Calculated properties

## Sn$_{2}$GeSi$_{9}$ (P1), In at the Sn position (InSn) (next to 2 Ge and 2 Si), sublattice concentration 1/4
vdW-DF-cx results
computed E$_{gap}$ (HOMO-LUMO): 0.000 eV